DFT results

compound & space group & method & lattice constant a [angstrom] & b [angstrom] & unit-cell parameter c [angstrom] \\
\hline
MoWNb$_2$Se$_8$ & Pmm2, #25 & r²SCAN+D3(BJ) & 3.379 & 12.88 & 5.857 \\
SiGe & Iba2, #45 & DFT (PBEsol) & 6.769 & 6.770 & 6.771 \\